Computed values

Crystal; System; Method; Remark; Result
thermal ALD of Mo on Mo(110) from Mo(PhMe)2, then O2, then H2; doses: 10 Pa for 2 s then 100 Pa for 10 s then 100 Pa for 10 s, with 5 s purges; a mean-field microkinetic model on rev-vdW-DF2 (worse than guessing on published processes); "this model missed its lab check; depends on steps whose barriers are unknown; the model has no sink for the precursor's carbon, so any that stays limits growth; saturation is unsure, as dense layers rebuild the surface; self-limited growth, with solid MoO2 favoured"; net Mo growth per cycle (300 °C) 1.0 atoms/nm²
thermal MoBr4–SiH4–H2 ABC ALD cycle for MoSi2 on the Mo/Si-terminated (110) face of tetragonal MoSi2; doses: 10 Pa for 2 s then 100 Pa for 10 s then 100 Pa for 10 s, with 5 s purges; a mean-field microkinetic model on rev-vdW-DF2 (worse than guessing on published processes); "this model missed its lab check; growth from the precursor alone may be false; no growth of MoSi2; that may be false, as this functional puts deposition too far uphill"; "net Mo growth per cycle (100 °C) 0.00 atoms/nm²; net Si growth per cycle (100 °C) 0.00 atoms/nm²; net Mo growth per cycle (200 °C) 0.00 atoms/nm²; net Si growth per cycle (200 °C) 0.00 atoms/nm²; net Mo growth per cycle (300 °C) 0.018 atoms/nm²; net Si growth per cycle (300 °C) 0.036 atoms/nm²"
thermal ALD of Mo5Si3 on Si-terminated Mo5Si3(110) from MoI4, then SiH3CH3; doses: 10 Pa for 2 s then 100 Pa for 10 s, with 5 s purges; a mean-field microkinetic model on r²SCAN+rVV10//rev-vdW-DF2 (worse than guessing on published processes); "this model missed its lab check; growth from the precursor alone may be false; saturation is unsure, as dense layers rebuild the surface; no growth of Mo5Si3, with solid C favoured; that may be false, as this functional puts deposition too far uphill"; "net Mo growth per cycle (400 °C) 0.013 atoms/nm²; net Si growth per cycle (400 °C) 0.026 atoms/nm²"